Crystal & Space group & Case & Functional & Remark & Result \\
\hline
tetragonal Pb2ZrSnO6 & P4mm & - & GGA-PBEsol & - & cell volume per atom 14.1 Å3/atom \\
TiSSe & - & sheet, on the lattice of SnSSe & LDA & doubtful & electron affinity χ 5.80 eV \\
Ti5Nb5Ge6 & Amm2 & +2.4% uniaxial strain along [100] & GGA-PBEsol & - & cell length a 5.388 Å; length of lattice vector b 13.07 Å; lattice constant c 7.581 Å; volumetric mass density 7.091 g/cm³; mean distance to the closest neighbouring atom 2.591 Å; shortest center-to-vertex distance in the Ge coordination polyhedron 2.547 Å \\
rhombohedral scandium aluminate (ScAlO3) & R3c & +3% equibiaxial strain in (0001) & SevenNet-0 (machine-learned potential) & without LO-TO splitting & ω_max(Γ) 659 cm-1 \\
trigonal GaB2N2P & P3m1 & - & HSE06@PBE & - & calculated band gap 1.76 eV \\
D0a NbNi3 & - & +1.2% equibiaxial strain in (010) & r²SCAN & - & average DOS within approximately ±0.2 eV of the Fermi level 0.621 states/eV per atom; energy relative to the unstrained structure 4.131 meV/atom; ⟨σ_∥⟩ (tension positive) 4.847 GPa \\
tetragonal Si5C & I-4m2 & -2% uniaxial strain parallel to [001] & r²SCAN & - & cell length a 3.601 Å; lattice constant c 15.12 Å; volumetric mass density 2.583 g/cm³; mean distance to the closest neighbouring atom 2.162 Å; shortest center-to-vertex distance in the C coordination polyhedron 2.047 Å; maximum first-shell C–neighbour separation r_max 2.047 Å \\
HfTi5Si6 & Pmmm & at 20 GPa & r²SCAN & - & maximum first-shell Ti–neighbour separation r_max 2.770 Å; volumetric strain -11.26 % \\
tetragonal ordered Ge0.5Si2.5N4 & I-4 & +1.5% equibiaxial strain in (001) & GFN1-xTB (tight binding) & doubtful & harmonic average of the effective mass of holes over crystal directions 2.533 m₀ \\
tantalum(IV) sulfide (TaS2) & - & sheet, under an in-plane biaxial strain of +2.4% & GGA-PBEsol & - & mean distance to the closest neighbouring atom 2.480 Å; vertical distance between the top and bottom atoms 3.067 Å; shortest center-to-vertex distance in the S coordination polyhedron 2.480 Å; maximum first-shell S–neighbour separation r_max 2.480 Å \\
cubic lithium thioantimonate (Li3SbS4) & I-43m & - & r²SCAN & - & cell volume per atom 20.0 Å3/atom \\
tetragonal Cs2V5O13 & I4mm & - & r²SCAN & - & total magnetic moment per atom 0.05 μB per atom \\
α-titanium & P63/mmc & - & PET-OMAD-S (machine-learned potential) & without LO-TO splitting & ω_max(Γ) 228 cm-1 \\
rhombohedral ZrMoN2 & R-3m & [11-20]–[0001] shear strain: +3.6% & GGA-PBE & - & average DOS within approximately ±0.2 eV of the Fermi level 0.548 states/eV per atom; mean Fermi velocity ⟨v_F⟩ 4.719 10⁵ m/s; energy relative to the unstrained structure 8.564 meV/atom; shearing stress 6.839 GPa \\
Pd3Cu3Ge2 & R-3m & at 4 GPa & r²SCAN & - & average DOS within approximately ±0.2 eV of the Fermi level 0.350 states/eV per atom \\
orthorhombic In3GaP3As & Pmm2 & - & GGA-PBEsol & - & maximum first-shell In–neighbour separation r_max 2.604 Å \\